Calculated properties

Task: estimate the DFT (PBEsol) result for a (101̄1) thin film of Fe₃SnGe (approximately 8 Å thick, indexed in the ordered unit cell, with Ru on the outermost Fe sites).
Answer: work function φ 4.56 eV

Q: What does r²SCAN+rVV10 give for the Fe(Ga) defect in beta-GaS in P6₃/mmc (sublattice concentration 1/16)?
A: The substitution energy is 1.73 eV.

Q: What does BEEF-vdW give for the Cu(Zn)[0] defect (site 1 of 3) in MgLa₂Cu₃Zn₄ in P4̄m2 (simulation box of 40 atoms)?
A: The electronic density of states near the Fermi level (within about 0.4 eV) is 0.727 states/eV per atom.

Task: estimate the HSE06 hybrid DFT result for MgCdZn₂Se₄(010) surface in Cm (6.2 Å slab).
Answer: surface energy 0.40 J/m²

Task: estimate the mTASK result for Sc₂SeS(112̄0) surface in R3m (5.5 Å slab).
Answer: work function φ 2.25 eV

Q: What does MGGAC give for the Nb(Sn) defect in thoreaulite (Ta₂SnO₆) (sublattice concentration 1/4)?
A: The total spin moment per cell is 2.994 Bohr magnetons and the max. atomic spin moment ms is 1.918 Bohr magnetons.

Task: estimate the r2SCAN meta-GGA result for the P(Si) defect in a sheet of InSiTe₃ (sublattice concentration 1/6).
Answer: unit-cell parameter a 7.144 Å, z_max − z_min of the atomic positions 3.835 Å, average distance from the impurity site to the 4 nearest atoms 2.461 Å and change in the in-plane area per atom 0.721 %

Task: estimate the DFT-LDA result for Cs₄CaF₅(001) surface in I4/m (9.0 Å slab) (remark: doubtful: it includes the strain energy of another functional's geometry).
Answer: surface energy 0.41 J/m²